Simulation summary

Sr2MgGa7 (space group P-4m2) was studied in DFT-r2SCAN, where its average volume per atom equals 21.4 Å³ per atom.
Within DFT-r2SCAN, Li4SiGeTe6 (space group Pmm2) (1 + 1 superlattice) (remark: doubtful: the gap is so narrow that the bands may be inverted) is found to have a CBM effective mass of 0.31 m_e.